DFT results

Compound	Symmetry	Functional	Remark	Bulk modulus [GPa]
Mg3TaN3	Cmcm	MACE-MPA-0 (machine-learned potential)	doubtful: the cell is unstable against strain in DFT	104
Ag2ZnGeSeTe3	Cm	PET-MAD-S 1.6 (machine-learned potential)	-	47